Calculated properties

Task: estimate the r²SCAN result for tetragonal Fe5 Li1 N2 Pd2 in No. 139.
Answer: formation energy -0.24 eV/atom

Q: What does r2SCAN+rVV10 give for ordered ReSe1.5S0.5 in No. 2?
A: The formation energy is -0.52 eV/atom.

Q: What does r2SCAN+U give for monoclinic Ca2 Fe1 O6 Rh1 in No. 14?
A: The formation energy is -2.12 eV/atom.

Q: What does r²SCAN give for orthorhombic Ni1 Si3 Y2 in No. 20?
A: The formation energy is -0.89 eV/atom.